DFT results

Within HSE06 on r²SCAN geometries, a Zn atom (bonded to 4 O; 1.98 Å from the defect) at an O vacancy (charge +2; the missing O was bonded to 1 Ga and 2 Zn; nearest metals Zn at 2.0 Å, Zn at 2.0 Å, Ga at 2.6 Å, Ga at 2.9 Å and In at 3.7 Å) in InGaZnO$_4$ (amorphous) (remark: such values missed their lab check; a learned potential made the glass; includes a lasting rearrangement of the glass) is found to have a quadrupole coupling C_Q of ⁶⁷Zn of 28.6 MHz.